Computed values

Task: estimate the DD-PBE0 on HSE06 geometries result for the Zn-Li pair (Zn_Ga–Li_i) in monoclinic Ga2O3 (charge +1, spin 1/2, on the Ga site with 4 O at a mean 1.84 Å, about C1 symmetry, nucleus: Zn with 4 O at 1.85 to 2.02 Å and 1 Li at 2.27 Å, part of the defect, 1.92 Å from the atom with the most spin).
Answer: quadrupole coupling eQVzz/h of ⁶⁷Zn -25.4 MHz and net spin on the atom (in its Voronoi cell) 0.002 electrons